## unsupported (100) nanosheet of 8 cation layers taken from cubic rock-salt ZnO (Fm-3m), (2×2) surface cell of 36 Å², 2 H$_{2}$O adsorbed per side
r²SCAN+rVV10 results
remark: the same calculation in HSE06 missed its lab check; sensitive to the arrangement of H; the k-mesh can miss a band edge
ionisation energy (from the bulk band edge, mean of both faces): 5.17 eV

## bare Ti(0001), surface Ti atom (bonded to 2 H and 9 Ti, and to C of the adsorbate; level with the adsorbate-free surface's top heavy atom) beside reacted SiMe2(NMe2)2 (split into C4H10NSi (on Ti), 2 × H (on Ti) and C2H6N (on Ti)), coverage 0.84 per nm²
r²SCAN ΔSCF on r²SCAN+rVV10 geometries results
remark: its lab check passed, but had no case like this; other products may be lower
core-level Ti 2p3/2 binding energy (from the Fermi level, calibrated to one measured line): 453.83 eV
core-level Ti 2p3/2 binding-energy shift (relative to the substrate's own line): 0.11 eV
initial-state part of the Ti 2p3/2 shift (relative to the substrate's own line): 0.21 eV
final-state (screening) part of the Ti 2p3/2 shift (relative to the substrate's own line): -0.10 eV

## SiH$_{3}$CH$_{3}$* dissociation to CH$_{3}$* and SiH$_{3}$* on the Si-terminated NbSi$_{2}$(10$\bar{1}$2) surface at a precoverage of 9.1 Cl nm⁻², A = 1.53 nm²
r²SCAN+rVV10//rev-vdW-DF2 results
remark: the same calculation in rev-vdW-DF2 missed its lab check on clean surfaces' barriers; the layer has a lower arrangement that the search missed; the surface itself rearranges; the layer rearranges into a lower form than its reference; the search may have missed a lower arrangement of the layer; may include a further rebuilding of the surface; the clean surface was searched harder than the layer; only an estimate, as no saddle converged; it binds differently on the clean surface
energy of the transition state less that on the clean surface, both relative to the gas: 0.71 eV

## CF$_{2}$ adsorbed on monolayer MoSe$_{2}$ (freestanding), intact molecule, surface coverage 0.66 nm^-2
r²SCAN+rVV10 results
net Bader charge on the adsorbate: -0.04 e
vacuum level shift on adsorption: -0.04 eV

## β-Ga2O3 (C2/m, #12), technetium-for-gallium substitution, +1 charge state, spin-3/2, at the Ga site with 6 O neighbors at an average distance of 2.00 Å, near-Cs symmetry
DD-PBE0 on HSE06 geometries results
net spin on all the Ga atoms: 0.06 electrons
net spin on all the O atoms: 0.50 electrons
net spin on all the Tc atoms: 2.44 electrons

## acetic acid adsorbed on bare Ru(10-10), coverage 1.09 per nm², intact
vdW-DF2 results
remark: the same calculation in r2SCAN+rVV10 missed its lab check
adsorption energy (negative if bound): -0.52 eV

## single hydrogen atom at an oxygen vacancy site in amorphous In-Hf-Zn oxide, cation ratio In:Hf:Zn = 3:1:2, Fermi level at the conduction-band minimum, relative to ½O$_{2}$ and ½H$_{2}$
HSE06 (relaxed in HSE06) results
remark: a learned potential made the glass; not checked against measurements; some of its traps are shallow in r2SCAN, and may ionise in a larger cell; at some sites another trap is over 1 eV lower
standard deviation over sites of the formation energy (charge -1): 0.80 eV

## the aqueous equilibrium [Ce(H2O)8]³⁺ + C9H6NO⁻ ⇌ [Ce(C9H6NO)(H2O)6]²⁺ + 2 H2O, ligand, in any protonation state: 8-hydroxyquinolinate
ωB97M-V/C-PCM//B3LYP-D4 with no outer waters results
remark: the same calculation in ωB97M-V/SMD missed its lab check
log10 of the binding constant at 25 °C: 22.4

## NH$_{2}$/H-terminated Si(100)-(2×1) (one of each per dimer, all NH$_{2}$ on the same side of the dimer row), surface Si atom (bonded to N and 2 Si, and to N of the adsorbate; 1.2 Å below the adsorbate-free surface's top heavy atom) beside reacted NF3 (split into N (on Si) and 3 × F (on Si)), adsorbate coverage of 0.85 per nm²
r²SCAN on r²SCAN+rVV10 geometries results
remark: other products may be lower
Bader charge of Si (ground state): 1.75 e
Bader charge of Si (with the core hole, counting its charge): 0.85 e

## a 3-atom Re cluster on bare β-Si3N4(0001), lowest flat-lying form
r²SCAN+rVV10 results
remark: the surface is metastable, as it has a lower form
shortest Re-Re distance within the cluster: 2.34 Å
shortest distance to a surface N atom: 1.95 Å
net Bader charge on the cluster: 1.31 e
net Hirshfeld spin moment on the cluster: 0.9 μB
adhesion energy against the free cluster frozen in this shape (positive if bound): 13.31 eV

## gaseous SiCpH2⁻, anion of: (cyclopentadienyl)dihydridosilicon
ωB97M-V//ωB97X-D3(BJ) results
ground-state spin multiplicity: 1

## bilayer GaSe-structure Ga$_{2}$SSe in AbbA BccB stacking with Se faces meeting at the interface (S-Ga-Ga-Se below, Se-Ga-Ga-S above), stacking order: bottom → top, anions: uppercase
rev-vdW-DF2 results
remark: not checked against measurements
electrostatic potential step (vacuum above minus below): -24.5 mV
interlayer shear mode of rigid layers: 13.9 cm-1
interlayer breathing mode of rigid layers: 26.9 cm-1
mean electrostatic potential at the upper layer's atoms minus the lower's: -24.3 mV

## Si$_{3}$H$_{8}$* dissociating into SiH$_{3}$SiHSiH$_{3}$* and H* on Ru/Si-terminated RuSi (CsCl type) (110) precovered with 3.1 PF$_{3}$ per square nanometre, A = 0.97 nm²
harmonic transition-state theory on optB88-vdW//rev-vdW-DF2 results
remark: the same calculation in rev-vdW-DF2 missed its lab check on clean surfaces' barriers
log10 of the reaction probability per collision from the gas (300 °C, if the layer doesn't block it): 0.0

## formation of CH$_{2}$OH* and H* from CH$_{3}$OH* on the Ir(111) slab with EtCp preadsorbed at a surface density of 1.9 nm⁻², A = 1.61 nm²
rev-vdW-DF2 results
remark: this method missed its lab check on clean surfaces' barriers
activation barrier from the adsorbed reactant: 0.73 eV
reverse activation barrier from the separately adsorbed products: 0.75 eV

## reactant complex of the gas-phase insertion TaH3Cp2 + SiH2 → TaH2(SiH3)Cp2, singlet spin state
ωB97X-D3(BJ) results
entropy at 298 K and 1 bar relative to the separated reactants: -152.3 J/(mol K)
total Hirshfeld charge on the first reactant's atoms: 0.34 e

## PtSe$_{2}$ monolayer on a polar CuBiP$_{2}$S$_{6}$ monolayer, commensurate √3×√3/1×1 stack, 30° relative rotation, matching strain applied to the polar layer, its dipole moment directed towards PtSe$_{2}$, which faces its copper side
rev-vdW-DF2 results
remark: not checked against measurements
electrostatic potential step (vacuum above minus below): 0.307 V